When SrPd2As2 (No. 139) ((001)-plane biaxial strain: +3%, cell clamped out of plane) is calculated with PBEsol, the energy relative to the unstrained cell is 18.79 meV/atom and the mean in-plane stress, positive in tension is 5.093 GPa.

We ran MACE-MPA-0 (machine-learned potential) on CoNiSi4 (No. 123) (-2.25% uniaxial deformation along [100]) and found that its energy relative to the unstrained cell is 3.880 meV/atom and its uniaxial stress, positive in tension is -4.106 GPa.